CaZnFe$_2$O$_6$ in R3 was studied in r2SCAN, where its mean atomic volume equals 10.1 Å^3/atom.